Within HSEsol, rhombohedral Cs₂TlInCl₆ in R3m (2:2 superlattice) is found to have a theoretical VBM–CBM gap of 1.09 eV. trigonal SnGeS₂Se₂ in P3m1 (1:1 superlattice) was studied in LDA, where its theoretical VBM–CBM gap equals 0.00 eV. A two-dimensional structure of WSeTe (2L, θ = 180°, Te atop W) was studied in HSE06@PBE, where its theoretical VBM–CBM gap equals 1.31 eV. monoclinic ScAlN₂ in C2/m was studied in LDA, where its theoretical VBM–CBM gap equals 0.64 eV. SnGeSi4 in Pmma (2 + 2 superlattice) was studied in PBE0, where its theoretical VBM–CBM gap equals 1.28 eV. trigonal CoNiAsP in P3m1 (1:1 superlattice) was studied in r2SCAN, where its theoretical VBM–CBM gap equals 0.00 eV. Within r²SCAN+rVV10, monoclinic Sn₂Ge₂Se₂TeS in Pm (1:1 superlattice) is found to have a theoretical VBM–CBM gap of 0.93 eV. Within HSE06@PBE, tetragonal SrZnF₄ in P4/mmm is found to have a theoretical VBM–CBM gap of 6.27 eV. A sheet of GaSe (two layers, turned 180°, Se over Ga) was studied in HSE06, where its theoretical VBM–CBM gap equals 2.51 eV. VSnSe4 in P-3m1 was studied in PBE, where its theoretical VBM–CBM gap equals 0.00 eV. rhombohedral AlGaPAs in R3m was studied in PBE0, where its theoretical VBM–CBM gap equals 2.58 eV. Within PBEsol+U, cubic SrTiO3 in Pm-3m is found to have a theoretical VBM–CBM gap of 2.21 eV. When it is measured, the band gap is 3.3 eV (perovskite). Al2Ga2SbAs3 in R3m was studied in HSE06, where its theoretical VBM–CBM gap equals 0.42 eV. A sheet of CdBr2 (two layers, parallel, Br over Cd) was studied in GLLB-SC, where its theoretical VBM–CBM gap equals 5.21 eV. Within PBE+D2, tetragonal AlInMnNi in P4mm (1:1 superlattice) is found to have a theoretical VBM–CBM gap of 0.00 eV. Within rSCAN, a two-dimensional structure of PtSSe (2L, θ = 180°, Se atop Se) is found to have a theoretical VBM–CBM gap of 0.83 eV.